formula  space group  system  functional  remark  classical (Franck-Condon) emission energy for radiative electron capture at charge -1 [eV]  vertical optical transition energy for electron ionization at q = -2 [eV]  vertical luminescence energy for valence-band hole capture, initial defect charge -2 [eV]  E_opt (vertical), hole photoionization to the valence band from charge -1 [eV]
HfO2  Pca21  carbon dopant on an oxygen site, on the O site with 4 Hf neighbours at a mean 2.18 Å, net spin 1 μB at charge -1 and 0 μB at charge -2  r²SCAN  such energies were too low in their lab check  1.55  3.54  1.39  3.39